First-principles data

MACE-MPA-0 (machine-learned potential) predicts that Cr₄InAuSe₈ [F-43m] has a cell volume per atom of 22.6 Å^3/atom.

PBEsol gives Ni₂Na [Fd-3m] a cell volume per atom of 13.5 Å^3/atom.

MEAM (force field) predicts that PdCo [P3m1] (ε_biax = +2% in the (11-20) plane) has a cell volume per atom of 13.4 Å^3/atom.

GFN1-xTB (tight binding) gives ordered Ga₀.₈₇₅Al₀.₁₂₅N [Cm] a cell volume per atom of 12.9 Å^3/atom.